Computed values

According to linear response in PBEsol, ZrHS (P-6m2) has an electron-phonon interaction constant λ of 2.15. According to linear response in PBEsol, NbC (P6₃/mmc, hexagonal) has an electron-phonon interaction constant λ of 0.46. In the lab, NbC (Fm-3m) shows an electron–phonon coupling constant of 0.72. At the linear response in PBEsol level, BeIr₃CaB (P6̄m2, hexagonal) shows an electron-phonon interaction constant λ of 0.39. At the linear response in PBEsol level, Pd₂CaLiSb₂ (P3̄m1, trigonal) shows an electron-phonon interaction constant λ of 0.84. According to linear response in PBEsol, PbLa₂Li (Fm3̄m, cubic) has an electron-phonon interaction constant λ of 0.42. According to linear response in PBEsol, PbTl₂Sc₆Y₃C₃ (P4/mmm, tetragonal) has an electron-phonon interaction constant λ of 0.12. At the linear response in PBEsol level, Au₄Ca₂Ba (Immm, orthorhombic) shows an electron-phonon interaction constant λ of 0.25. According to linear response in PBEsol, PdPt4Cd4 (I4/mmm) has an electron-phonon interaction constant λ of 0.17. At the linear response in r2SCAN level, Rh₃Hf₃Ge₂Si (P6̄2m, hexagonal) shows an electron-phonon interaction constant λ of 0.88. At the linear response in PBEsol level, Cu₂LiP₂ (I4/mmm, tetragonal) shows an electron-phonon interaction constant λ of 0.21. At the linear response in PBEsol level, NbPbS₂ (P6₃/mmc, hexagonal) shows an electron-phonon interaction constant λ of 0.29. At the linear response in PBEsol level, ullmannite-type PdSbS shows an electron-phonon interaction constant λ of 0.43. At the linear response in PBEsol level, IrLaSi₂ (Cmcm, orthorhombic) shows an electron-phonon interaction constant λ of 0.56. At the linear response in PBEsol level, CdZrSc (I4mm, tetragonal) shows an electron-phonon interaction constant λ of 0.34. According to linear response in PBEsol, ThTe (P6̄m2, hexagonal) has an electron-phonon interaction constant λ of 0.28. According to linear response in PBEsol, Th₂La₃ (R3̄m, rhombohedral) has an electron-phonon interaction constant λ of 1.39.